Computed values

We ran r²SCAN+rVV10 on the O interstitial in alpha-As2Se3 (remark: the guest may have taken a host atom's site) and found that its shortest O–As separation, defect charge +2 is 1.82 angstrom.